formula, space group, case, theory, remark, result
xenotime-type holmium arsenate, -, Cl substituting for O (ClO), r²SCAN with HSE06 band edges, 4f levels left out, (+1/-1) CTL above the VBM 3.57 eV; (+1/-1) CTL below the CBM 2.50 eV
orthorhombic La₆Sn₂Si, Amm2, "(011)-oriented surface, La-terminated, with La and Si beneath and, on the other side, La-terminated, with Sn beneath", r²SCAN, -, surface energy averaged over both terminations 0.89 J/m²; half the trace of the mean surface stress tensor (tensile positive) 0.4 N/m
monoclinic C₁₃H₁₄Cl₂N₂Zn, P2₁/m, "(101̄)-oriented surface, terminated by 2 H, with 2 H (out of C₃H₄Cl), Cl, 2 C, C₃H₂Cl (out of C₃H₄Cl), ZnC₂H₂, C₂H, H, 2 C and C₂N₂H₄ beneath, from the bulk band edges", HSE06, -, VBM depth below vacuum 7.63 eV
B1 holmium monotelluride, -, "neutral Te vacancy (VTe), tellurium-rich environment", r²SCAN+rVV10, -, formation energy 3.04 eV
monoclinic Mn₂TiSe₆, C2/m, -, HSE06, -, computed Eg (monolayer) 0.22 eV
hexagonal Mg₂Ti₃O₈, P6₃mc, "N substituting for O (NO), 2b site (1/3, 2/3, 0.79), under the growth conditions most favorable for the defect", r²SCAN with HSE06 band edges, further charges may be stable, energy of formation for net charge +3 with the electron chemical potential at the VBM -2.42 eV; energy of formation for net charge -1 with the electron chemical potential at the VBM 3.96 eV
wurtzite-derived Zn₃WN₄, -, W vacancy (VW), r²SCAN with HSE06 band edges, further charges may be stable, free-to-bound emission linewidth at 300 K (hole capture in charge state +1) 0.64 eV
monoclinic ordered BeSiAs₀.₅P₁.₅, C2, O substituting for As (OAs), r²SCAN with HSE06 band edges, -, zero-phonon line for hole capture in charge state 0 1.34 eV; lattice relaxation energy for hole capture by the 0 charge state 1.06 eV; mean phonon energy ħω for hole capture at q = 0 24 meV; lower bound to the Huang-Rhys S factor for hole capture at a centre in charge state 0 44.0; classical hole capture barrier (q = 0) 0.02 eV
NbS, P-6m2, dilute F solute on S's site, r²SCAN, with a chemical potential of -2.21 eV for the replaced atom, solution energy referenced to the solute's elemental chemical potential -2.08 eV
orthorhombic Sr₂GeO₄ (strontium orthogermanate), Fddd, Ge vacancy (VGe), r²SCAN with HSE06 band edges, further charges may be stable, "ZPL energy for electron capture by the +1 charge state 2.93 eV; Franck–Condon relaxation energy on electron trapping by the +1 charge state 1.35 eV; average vibrational quantum for electron capture by a centre of charge +1 75 meV; S (Huang–Rhys, lower bound) for e⁻ capture at q = +1 18.0; configuration-coordinate crossing-point barrier for electron capture by the +1 charge state 0.47 eV; emission maximum assuming radiative electron capture by a center of charge +1 1.58 eV"
monoclinic TlH₂PO₄ (thallium dihydrogen phosphate), P2₁/c, "(100)-oriented surface, terminated by half a plane of H, with O beneath, from the bulk band edges", HSE06, -, electron affinity (EA) 1.63 eV
monoclinic HfO2, P21/c, N on O's site next to interstitial Cu, r²SCAN, N_O–Cu_i(+5) may not be converged; the host may rearrange around N_O(+3), binding energy Eb (> 0 is attractive) for N_O••• + Cuᵢ•• ⇌ (N_O-Cuᵢ)••••• -0.96 eV
trirutile magnesium antimonate, -, "(110)-oriented surface, terminated by 3 O, with Mg₂Sb₄O₆ beneath, from the bulk band edges", r²SCAN, -, electron affinity (EA) 6.25 eV
monoclinic MgBe₂S₃, Cc, Ni substituting for Mg (NiMg), r²SCAN with HSE06 band edges, -, (+1/0) CTL above the VBM 0.58 eV; (+1/0) CTL below the CBM 3.54 eV; (0/-1) CTL above the VBM 2.75 eV; (0/-1) CTL below the CBM 1.37 eV
cubic Cr₃Ir, Pm3̄n, "(110)-oriented surface, Cr-terminated, with Ir beneath", r²SCAN, -, WF 4.06 eV
double perovskite Ba₂MgMoO₆, -, "H interstitial defect (Hᵢ), growth conditions most conducive to defect formation", r²SCAN with HSE06 band edges, further charges may be stable, formation energy for EF in the middle of the band gap 0.15 eV